First-principles data

1. B2BaSe6Si (P1): r²SCAN electron band mass 0.61 m_e